crystal; system; functional; result
neutral Co atom interacting with a neutral Pd atom in vacuum; most stable electronic state found; scalar-relativistic r²SCAN; "HOMO energy at 0.7 Å -4.53 eV; HOMO energy at 0.8 Å -4.60 eV; HOMO energy at 0.9 Å -4.69 eV; HOMO energy at 1 Å -4.65 eV; HOMO energy at 1.1 Å -4.42 eV; HOMO energy at 1.2 Å -4.22 eV"
neutral Be atom interacting with a neutral Ti atom in vacuum; most stable electronic state found; scalar-relativistic r²SCAN; "HOMO energy at 0.07 Å -3.41 eV; HOMO energy at 0.1 Å -3.97 eV; HOMO energy at 0.125 Å -3.37 eV; HOMO energy at 0.15 Å -2.77 eV; HOMO energy at 0.2 Å -2.29 eV; HOMO energy at 0.25 Å -2.20 eV"
neutral Y atom interacting with a neutral Nb atom in vacuum; most stable electronic state found; scalar-relativistic r²SCAN; "HOMO energy at 0.8 Å -5.42 eV; HOMO energy at 0.9 Å -5.71 eV; HOMO energy at 1 Å -4.83 eV; HOMO energy at 1.1 Å -5.28 eV; HOMO energy at 1.2 Å -3.96 eV; HOMO energy at 1.3 Å -4.17 eV"
neutral F atom interacting with a neutral Ne atom in vacuum; most stable electronic state found; scalar-relativistic r²SCAN; "HOMO energy at 1.3 Å -6.45 eV; HOMO energy at 1.4 Å -8.31 eV; HOMO energy at 1.5 Å -9.55 eV; HOMO energy at 1.6 Å -9.81 eV; HOMO energy at 1.8 Å -10.21 eV; HOMO energy at 2 Å -10.47 eV"
neutral Ca atom interacting with a neutral Sc atom in vacuum; most stable electronic state found; scalar-relativistic r²SCAN; "HOMO energy at 0.2 Å -6.70 eV; HOMO energy at 0.25 Å -4.91 eV; HOMO energy at 0.3 Å -4.49 eV; HOMO energy at 0.35 Å -4.57 eV; HOMO energy at 0.4 Å -3.24 eV; HOMO energy at 0.45 Å -5.08 eV"
neutral C atom interacting with a neutral Tl atom in vacuum; most stable electronic state found; scalar-relativistic r²SCAN; "HOMO energy at 0.5 Å -6.15 eV; HOMO energy at 0.6 Å -5.31 eV; HOMO energy at 0.7 Å -5.20 eV; HOMO energy at 0.8 Å -5.26 eV; HOMO energy at 0.9 Å -5.35 eV; HOMO energy at 1 Å -5.46 eV"
neutral Rb atom interacting with a neutral Pd atom in vacuum; most stable electronic state found; scalar-relativistic r²SCAN; "HOMO energy at 1.3 Å -3.04 eV; HOMO energy at 1.4 Å -3.02 eV; HOMO energy at 1.5 Å -2.99 eV; HOMO energy at 1.6 Å -2.98 eV; HOMO energy at 1.8 Å -2.99 eV; HOMO energy at 2 Å -3.05 eV"
neutral Si atom interacting with a neutral Co atom in vacuum; most stable electronic state found; scalar-relativistic r²SCAN; "HOMO energy at 1.1 Å -3.67 eV; HOMO energy at 1.2 Å -3.94 eV; HOMO energy at 1.3 Å -3.93 eV; HOMO energy at 1.4 Å -3.64 eV; HOMO energy at 1.5 Å -4.48 eV; HOMO energy at 1.6 Å -4.58 eV"
neutral O atom interacting with a neutral Pb atom in vacuum; most stable electronic state found; scalar-relativistic r²SCAN; "HOMO energy at 0.5 Å -3.46 eV; HOMO energy at 0.6 Å -3.49 eV; HOMO energy at 0.7 Å -2.49 eV; HOMO energy at 0.8 Å -2.81 eV; HOMO energy at 0.9 Å -2.97 eV; HOMO energy at 1 Å -3.09 eV"
neutral Fe atom interacting with a neutral Pt atom in vacuum; most stable electronic state found; scalar-relativistic r²SCAN; "HOMO energy at 0.7 Å -4.67 eV; HOMO energy at 0.8 Å -4.51 eV; HOMO energy at 0.9 Å -4.45 eV; HOMO energy at 1 Å -4.34 eV; HOMO energy at 1.1 Å -4.15 eV; HOMO energy at 1.2 Å -4.05 eV"
neutral Na atom interacting with a neutral Al atom in vacuum; most stable electronic state found; scalar-relativistic r²SCAN; "HOMO energy at 0.8 Å -4.14 eV; HOMO energy at 0.9 Å -4.02 eV; HOMO energy at 1 Å -3.96 eV; HOMO energy at 1.1 Å -3.92 eV; HOMO energy at 1.2 Å -3.87 eV; HOMO energy at 1.3 Å -3.82 eV"
neutral Rb atom interacting with a neutral Mo atom in vacuum; most stable electronic state found; scalar-relativistic r²SCAN; "HOMO energy at 0.8 Å -4.94 eV; HOMO energy at 0.9 Å -5.00 eV; HOMO energy at 1 Å -4.67 eV; HOMO energy at 1.1 Å -4.79 eV; HOMO energy at 1.2 Å -4.89 eV; HOMO energy at 1.3 Å -4.29 eV"